First-principles data

r²SCAN molecular dynamics predicts that the recoil ejection of Al from the surface of pristine NiAl(110) after an uptake of 4.3 Cl atoms nm⁻² (kick along the outward normal to the Al atom, which has 6 Al-Ni, 4 Al-Al and 1 Al-Cl bonds to the surface and lies 1.92 Å below the highest atom, 0.92 nm² cell at 0 K, one trajectory after a recoil of 9.264 eV) has a surface-normal KE of Al (t = 62.24 fs) of 2.42 eV, a surface-normal KE of Al (t = 75.4 fs) of 1.97 eV, a surface-normal KE of Al (t = 89.4 fs) of 1.58 eV, a surface-normal KE of Al (t = 104.1 fs) of 1.33 eV, a surface-normal KE of Al (t = 121.49 fs) of 1.11 eV and a surface-normal KE of Al (t = 141.69 fs) of 0.96 eV.